With r2SCAN meta-GGA, we obtain for polar orthorhombic (Pca21) Hf0.5Zr0.5O2 with La on 6.25% of the cation sites and Ta on 6.25% of the cation sites (stress-free, one quasi-random Hf14Zr14La2Ta2O64 cell, uniform polarization reversal with the polar and spacer layers swapping roles) (remark: not checked against measurements; another path to the same state is lower) a polarization switching barrier of 47.1 meV per formula unit.
With r2SCAN meta-GGA, we obtain for Mg/Ti co-substituted wurtzite GaN with cation-site fractions of 8.33% Mg and 8.33% Ti (0 GPa, one Ga40Mg4Ti4N48 quasirandom supercell, lowest of the unconstrained ferroelectric switching paths found, 48 formula units) (remark: not checked against measurements) a polarization switching barrier of 97.2 meV per formula unit.